{"compound": "beta-Si3N4", "space_group": "P63/m", "system": "(0001) surface, 4.4 Å film", "method": "DFT (LDA)", "ionisation energy [eV]": 6.25}
{"compound": "(11-20) Sc3C2F surface", "space_group": "P-3m1", "system": "8.3 Å slab", "method": "hybrid DFT (HSE06)", "ionisation energy [eV]": 3.55}
{"compound": "(11-20) Ga2PBi surface", "space_group": "R3m", "system": "4.2 Å slab", "method": "AM05", "ionisation energy [eV]": 4.75}
{"compound": "LiAlS2 (lithium aluminum disulfide)", "space_group": "P3m1", "system": "(11-20) surface plane, 7.5 Å slab", "method": "DFT-PBEsol", "ionisation energy [eV]": 6.18}
{"compound": "wurtzite GaP", "space_group": "P63mc", "system": "(10-10) surface, 10.0 Å film", "method": "PBE+D3", "ionisation energy [eV]": 5.07, "lab value": "GaP (F-43m): ionisation energy 6.05 eV"}
{"compound": "(11-20) HgGeNAs surface", "space_group": "P3m1", "system": "5.8 Å slab", "method": "TPSS", "ionisation energy [eV]": 4.80}
{"compound": "(100) WTiO5 surface", "space_group": "Pmn2_1", "system": "3.8 Å slab", "method": "HSE03", "ionisation energy [eV]": 7.90}
{"compound": "Ge3C", "space_group": "P3m1", "system": "(11-20) surface, 7.2 Å film", "method": "revPBE+D3(BJ)", "ionisation energy [eV]": 4.34}
{"compound": "(001) alpha-cristobalite germanium dioxide surface", "space_group": "P4_12_12", "system": "11.0 Å slab", "method": "DFT-PBE", "ionisation energy [eV]": 8.09}
{"compound": "ordered Sr0.5Ca0.5TiO3", "system": "(100) thin film, ~8 Å thick, outermost O replaced by S", "method": "r2SCAN+D3(BJ)-ATM", "ionisation energy [eV]": 7.33}
{"compound": "(010) K5RbCl6 surface", "space_group": "C2/m", "system": "13.4 Å slab", "method": "HSE06@PBE", "ionisation energy [eV]": 6.87}
{"compound": "WSSe", "space_group": "P-3m1", "system": "sheet, 2 layers", "method": "vdW-DF-cx", "ionisation energy [eV]": 5.74}
{"compound": "AuInTe2", "space_group": "P3m1", "system": "(11-20) surface, 6.9 Å film", "method": "DFT (LDA)", "ionisation energy [eV]": 5.15}
{"compound": "SrMgF4", "space_group": "Cmc21", "system": "(010) surface, 22.1 Å film", "method": "DFT-PBE", "ionisation energy [eV]": 7.93}
{"compound": "(11-20) wurtzite magnesium oxide surface", "space_group": "P6_3mc", "system": "6.6 Å slab", "method": "DFT (LDA)", "ionisation energy [eV]": 6.01, "lab value": "MgO (Fm-3m): ionisation energy 6.7 eV (MIES)"}
{"compound": "(010) ordered Sn0.5Si0.5O2 surface", "space_group": "Cmmm", "system": "9.8 Å slab", "method": "HSE06@PBE", "ionisation energy [eV]": 8.35}
{"compound": "TiSiO4 (titanium orthosilicate)", "space_group": "C2/m", "system": "(100) surface plane, 4.4 Å slab", "method": "DFT (r2SCAN)", "ionisation energy [eV]": 6.22}
{"compound": "WMoS4", "space_group": "C2/m", "system": "sheet, 2 layers", "method": "DFT-PBE", "ionisation energy [eV]": 5.36}
{"compound": "(110) ordered NaBr0.5Cl0.5 surface", "space_group": "P4/mmm", "system": "11.5 Å slab", "method": "DFT-PBEsol", "ionisation energy [eV]": 6.57}
{"compound": "(11-20) AlBAsSb surface", "space_group": "R3m", "system": "3.9 Å slab", "method": "DFT-PBE", "ionisation energy [eV]": 5.18}
{"compound": "Si2GeC", "space_group": "Cm", "system": "(010) surface, 6.9 Å film", "method": "DFT-PBEsol", "ionisation energy [eV]": 4.46}
{"compound": "ordered Hf0.5Zr0.5S2", "space_group": "C2/m", "system": "two-dimensional crystal, 2 monolayers", "method": "PBE+D3(BJ)", "ionisation energy [eV]": 6.34}
{"compound": "(010) ordered AlP0.75As0.25 surface", "space_group": "Cm", "system": "3.9 Å slab", "method": "PW91", "ionisation energy [eV]": 5.81}
{"compound": "SiAs (silicon arsenide)", "system": "two-dimensional crystal", "method": "hybrid DFT (HSE06)", "ionisation energy [eV]": 5.86}
{"compound": "(11-20) ordered InP0.5Sb0.5 surface", "space_group": "P3m1", "system": "8.9 Å slab", "method": "DFT-PBE", "ionisation energy [eV]": 4.93}
{"compound": "(010) gamma-yttrium disilicate surface", "system": "5.4 Å slab", "method": "HSE06@PBE", "ionisation energy [eV]": 7.42}
{"compound": "Li2HfN2", "space_group": "P-3m1", "system": "(10-11) surface, 10.0 Å film", "method": "DFT-PBE", "ionisation energy [eV]": 3.44}
{"compound": "ordered Ge0.5Si0.5P", "space_group": "Cm", "system": "two-dimensional crystal, 1-layer", "method": "PBE+D3", "remark": "doubtful", "ionisation energy [eV]": 5.52}
{"compound": "AlInCdS4", "system": "two-dimensional crystal", "method": "HSE06@PBE", "remark": "doubtful", "ionisation energy [eV]": 5.96}
{"compound": "(10-10) wurtzite aluminum nitride surface", "space_group": "P6_3mc", "system": "13.5 Å slab", "method": "DFT (r2SCAN)", "ionisation energy [eV]": 5.84, "lab value": "AlN (P63mc): ionisation energy 9.5 eV (air-exposed epitaxial film, unchanged after sputter and anneal, synchrotron ARUPS)"}
{"compound": "NaLaO2 (sodium lanthanum oxide)", "space_group": "I4_1/amd", "system": "(110) surface plane, 8.5 Å slab", "method": "PBE+D3", "ionisation energy [eV]": 3.27}
{"compound": "(010) ordered Mg0.25Zn0.75O surface", "space_group": "Amm2", "system": "11.9 Å slab", "method": "DFT (LDA)", "ionisation energy [eV]": 6.14}